Compound; System; Method; Remark; Result
pristine (2×2) adatom–rest-atom Si(111) slab after HF adsorption at 7.8 per nm²; reaction HF(g) → HF(surface, split or whole), 1.53 nm² cell; RPBE//r²SCAN+rVV10; "r2SCAN+rVV10 missed its lab check on metals; a rebuilt layer, which a real surface needn't reach"; "avg. reaction energy, zero to current coverage -1.81 eV; ΔE_r averaged over the coverage interval starting at 5.9 nm⁻² and ending at this coverage -0.44 eV"
initially bare GaAs(110), after adsorbing 1.5 F per nm²; reaction 1/2 F2(g) → F(surface), 1.35 nm² cell; rev-vdW-DF2//r²SCAN+rVV10; "r2SCAN+rVV10 missed its lab check on metals; a rebuilt layer, which a real surface needn't reach"; avg. reaction energy, zero to current coverage -3.11 eV
initially bare α-Al2O3(1-102), after replacing 12.3 O per nm² by S; reaction O(surface) + 1/2 S2(g) → S(surface) + 1/2 O2(g), 1.22 nm² cell; RPBE//r²SCAN+rVV10; "not checked against measurements; a rebuilt layer, which a real surface needn't reach"; avg. reaction energy, zero to current coverage 2.17 eV
bare Rh(111) following sulfur adsorption, 8.0 × 10¹⁴ cm⁻² S added; reaction H2S(g) → S(surface) + H2(g), 0.75 nm² cell; rev-vdW-DF2//r²SCAN+rVV10; "r2SCAN+rVV10 missed its lab check; r2SCAN+rVV10's magnetism here may be an artefact"; avg. reaction energy, zero to current coverage -1.78 eV
bare Au(100) following iodine adsorption, 0.7 × 10¹⁴ cm⁻² I added; reaction 1/2 I2(g) → I(surface), 1.34 nm² cell; r²SCAN+rVV10; this method missed its lab check; avg. reaction energy, zero to current coverage -1.53 eV
MoS2 monolayer with an H adatom density of 5.7 nm⁻²; reaction 1/2 H2(g) → H(surface), 1.40 nm² cell; rev-vdW-DF2//r²SCAN+rVV10; "not checked against measurements; a rebuilt layer, which a real surface needn't reach; its electronic state is in doubt"; "avg. reaction energy, zero to current coverage 1.06 eV; ΔE_r averaged over the coverage interval starting at 2.9 nm⁻² and ending at this coverage 1.03 eV"
rearranged form of bare C54-TiSi2(001), after adsorbing 5.1 I per nm²; reaction I(g) → I(surface), 1.57 nm² cell; rev-vdW-DF2//r²SCAN+rVV10; "not checked against measurements; a rebuilt layer, which a real surface needn't reach"; avg. reaction energy, zero to current coverage -3.15 eV
initially bare 4H-SiC(11-20) after adsorption of 18.6 H per nm²; reaction 1/2 H2(g) → H(surface), 1.07 nm² cell; rev-vdW-DF2//r²SCAN+rVV10; "r2SCAN+rVV10 missed its lab check on metals; a rebuilt layer, which a real surface needn't reach"; "avg. reaction energy, zero to current coverage -0.94 eV; ΔE_r averaged over the coverage interval starting at 14.9 nm⁻² and ending at this coverage 0.16 eV"
bare Mo(211) following nitrogen adsorption, 8.3 × 10¹⁴ cm⁻² N added; reaction 1/2 N2(g) → N(surface), 0.97 nm² cell; RPBE//r²SCAN+rVV10; "r2SCAN+rVV10 missed its lab check; a rebuilt layer, which a real surface needn't reach; r2SCAN+rVV10's magnetism here may be an artefact"; "avg. reaction energy, zero to current coverage -1.15 eV; ΔE_r averaged over the coverage interval starting at 6.2 nm⁻² and ending at this coverage -1.23 eV"
Ir(111) surface with a quarter monolayer of fcc-hollow O ((2×2) ordered) after taking up 15.7 F per nm²; reaction 1/2 F2(g) → F(surface), 1.02 nm² cell; RPBE//r²SCAN+rVV10; "r2SCAN+rVV10 missed its lab check; a rebuilt layer, which a real surface needn't reach"; "avg. reaction energy, zero to current coverage -1.75 eV; ΔE_r averaged over the coverage interval starting at 11.8 nm⁻² and ending at this coverage -1.52 eV"
NH2/NH3-terminated GaN(0001) (3:1, one ligand on every top Ga) after NH2-to-Cl exchange at 8.6 sites/nm²; reaction NH2(surface) + HCl(g) → Cl(surface) + NH3(g), 1.05 nm² cell; r²SCAN+rVV10; "not checked against measurements; the polar slab has an unscreened field"; "avg. reaction energy, zero to current coverage -0.84 eV; ΔE_r averaged over the coverage interval starting at 5.7 nm⁻² and ending at this coverage -0.52 eV"
N-adsorbed InP(110) (θ = 2.7 N/nm², initially adsorbate-free surface); reaction N(g) → N(surface), 1.47 nm² cell; RPBE//r²SCAN+rVV10; "r2SCAN+rVV10 missed its lab check on metals; a rebuilt layer, which a real surface needn't reach"; avg. reaction energy, zero to current coverage -4.58 eV
fluorinated monoclinic ZrO2(001), with 7.5 bridging F per nm², after replacing 3.7 O per nm² by 2 F each; reaction O(surface) + 2 HF(g) → 2 F(surface) + H2O(g), 1.07 nm² cell; rev-vdW-DF2//r²SCAN+rVV10; not checked against measurements; "avg. reaction energy, zero to current coverage -1.51 eV; ΔE_r averaged over the coverage interval starting at 2.8 nm⁻² and ending at this coverage -1.44 eV"
tetragonal SrTiO3(001) with a SrO top layer, originally bare, after O-to-F substitution of 9.9 O per nm² at 2 F per replaced O; reaction O(surface) + 2 HF(g) → 2 F(surface) + H2O(g), 1.21 nm² cell; rev-vdW-DF2//r²SCAN+rVV10; "not checked against measurements; a rebuilt layer, which a real surface needn't reach"; "avg. reaction energy, zero to current coverage -2.17 eV; ΔE_r averaged over the coverage interval starting at 7.4 nm⁻² and ending at this coverage -1.80 eV"
initially bare Ge(100), with buckled dimers (p(2×2)), after adsorbing 1.6 S per nm²; reaction 1/2 S2(g) → S(surface), 1.28 nm² cell; rev-vdW-DF2//r²SCAN+rVV10; "r2SCAN+rVV10 missed its lab check on metals; a rebuilt layer, which a real surface needn't reach"; "avg. reaction energy, zero to current coverage -1.74 eV; ΔE_r averaged over the coverage interval starting at 0.8 nm⁻² and ending at this coverage -2.07 eV"
initially bare (100) surface of ZrN after replacing 2.4 N per nm² with 3 Cl each; reaction N(surface) + 3 HCl(g) → 3 Cl(surface) + NH3(g), 0.84 nm² cell; r²SCAN+rVV10; not checked against measurements; "avg. reaction energy, zero to current coverage -4.45 eV; ΔE_r averaged over the coverage interval starting at 1.2 nm⁻² and ending at this coverage -3.99 eV"
Si0.5Ge0.5(100)-(2×1), with one H on each dimer atom, after adsorbing 19.6 O per nm²; reaction H2O(g) → O(surface) + H2(g), 1.23 nm² cell; RPBE//r²SCAN+rVV10; "r2SCAN+rVV10 missed its lab check on metals; a rebuilt layer, which a real surface needn't reach; one random arrangement of the alloy"; avg. reaction energy, zero to current coverage -0.93 eV
O/c-TaN(100) (cubic phase) with 10.4 O atoms nm⁻² adsorbed on the originally clean surface; reaction 1/2 O2(g) → O(surface), 0.77 nm² cell; RPBE//r²SCAN+rVV10; "not checked against measurements; a lower structure may exist; a rebuilt layer, which a real surface needn't reach; r2SCAN+rVV10's magnetism here may be an artefact; the slab may be too thin; the starting surface has a lower form"; "avg. reaction energy, zero to current coverage -3.97 eV; ΔE_r averaged over the coverage interval starting at 7.8 nm⁻² and ending at this coverage -4.31 eV"
bare Nb(110) following iodine adsorption, 4.3 × 10¹⁴ cm⁻² I added; reaction 1/2 I2(g) → I(surface), 0.92 nm² cell; r²SCAN+rVV10; this method missed its lab check; "avg. reaction energy, zero to current coverage -3.20 eV; ΔE_r averaged over the coverage interval starting at 3.3 nm⁻² and ending at this coverage -3.05 eV"
CoSi2(111) with an Si-Co-Si surface trilayer, originally bare, with an adsorbed Br density of 12.8 atoms nm⁻²; reaction Br(g) → Br(surface), 1.10 nm² cell; rev-vdW-DF2//r²SCAN+rVV10; "not checked against measurements; a rebuilt layer, which a real surface needn't reach"; avg. reaction energy, zero to current coverage -2.56 eV
hydroxyl-terminated MgO(111) slab with 13.1 bridging OH per nm², modified by substituting Br for 13.1 OH per nm²; reaction OH(surface) + 1/2 Br2(g) → Br(surface) + 1/2 O2(g) + 1/2 H2(g), 0.92 nm² cell; rev-vdW-DF2//r²SCAN+rVV10; "not checked against measurements; a rebuilt layer, which a real surface needn't reach"; avg. reaction energy, zero to current coverage 2.31 eV
bare Ta(110) following chlorine adsorption, 6.5 × 10¹⁴ cm⁻² Cl added; reaction HCl(g) → Cl(surface) + 1/2 H2(g), 0.92 nm² cell; r²SCAN+rVV10; this method missed its lab check; avg. reaction energy, zero to current coverage -2.68 eV
diamond(111), with one H on each top C atom, after adsorbing 2.3 HF per nm²; reaction HF(g) → HF(surface, split or whole), 0.88 nm² cell; r²SCAN+rVV10; "this method missed its lab check on metals; a rebuilt layer, which a real surface needn't reach"; "avg. reaction energy, zero to current coverage 1.11 eV; ΔE_r averaged over the coverage interval starting at 1.1 nm⁻² and ending at this coverage -0.42 eV"
bare Ru(10-10) following fluorine adsorption, 2.2 × 10¹⁴ cm⁻² F added; reaction F(g) → F(surface), 0.92 nm² cell; rev-vdW-DF2//r²SCAN+rVV10; "r2SCAN+rVV10 missed its lab check; not fully relaxed; r2SCAN+rVV10's magnetism here may be an artefact"; avg. reaction energy, zero to current coverage -4.54 eV